Calculated properties

| formula | space group | case | theory | E(ε) − E(0) [meV/atom] | average in-plane stress (tensile positive) [GPa] |
|---|---|---|---|---|---|
| LaLuO$_{3}$ | #156 | (11-20)-plane biaxial strain: +1.6% | PET-OMat-S (machine-learned potential) | 2.914 | 1.999 |